{"compound": "(111) face of bare nickel", "system": "ordered monolayer of the phosphonic acid C10H6F17O3P (R-PO(OH)2 → RPO3H* + ½ H2, R = 1H,1H,2H,2H-perfluorodecyl), 2.75 molecules per nm², 1 per cell", "method": "BEEF-vdW on rev-vdW-DF2 geometries", "remark": "this kind of calculation missed its lab check; such changes were mostly too negative", "ΔΦ [eV]": 0.13}
{"compound": "(111) face of bare platinum", "system": "ordered monolayer of the alcohol C18H38O (R-OH → RO* + ½ H2, R = octadecyl), 4.28 molecules per nm², 2 per cell", "method": "r²SCAN+rVV10 on rev-vdW-DF2 geometries", "remark": "this kind of calculation missed its lab check; such changes were mostly too negative", "ΔΦ [eV]": -0.98}
{"compound": "(111) face of bare aluminum", "system": "ordered monolayer of the sulfonic acid C6H6O3S (R-SO3H → RSO3* + ½ H2, R = phenyl), 4.15 molecules per nm², 2 per cell", "method": "rev-vdW-DF2", "remark": "this kind of calculation missed its lab check; such changes were mostly too negative; a thicker slab binds a little more weakly", "ΔΦ [eV]": -1.73}
{"compound": "unfunctionalized RuAl(110)", "system": "ordered monolayer of the carboxylic acid C12H24O2 (R-COOH → RCOO* + ½ H2, R = undecyl), 5.32 molecules per nm², 2 per cell", "method": "r²SCAN+rVV10 on rev-vdW-DF2 geometries", "remark": "this kind of calculation missed its lab check; r2SCAN+rVV10's magnetism here may be an artefact; such changes were mostly too negative", "ΔΦ [eV]": -1.58}